Computed values

triclinic YZr4O9 (P1) by r2SCAN meta-GGA → calculated density 5.77 g/cc, E_compound − E_competing phases 83 meV atom⁻¹, cohesion energy 7.39 eV per atom
cubic Sr4S3 (Pm-3m) by r2SCAN meta-GGA → calculated density 3.36 g/cc, E_compound − E_competing phases 62 meV atom⁻¹, cohesion energy 4.34 eV per atom, density of states at the Fermi energy 0.08 per eV per atom
LaRhB (Pnma) by r2SCAN meta-GGA → enthalpy of formation -0.54 eV per atom
trigonal As9F (P-3) by HSE06 hybrid DFT → theoretical minimum vertical gap between the valence and conduction bands 1.39 eV
cubic BiPt6O8 (Pm-3) by r2SCAN meta-GGA → bulk elastic modulus 203 GPa
CsRb5Te3 (Pnma) by DFT (PBEsol) → magnetization M 0.00 μB/atom
cubic Ge3MoO6 (Ia-3) by r2SCAN+U → enthalpy of formation -1.62 eV per atom
cubic RbNaHfTeO6 (F-43m) by r2SCAN+rVV10 → calculated density 6.65 g/cc, E_compound − E_competing phases 30 meV atom⁻¹, cohesion energy 5.09 eV per atom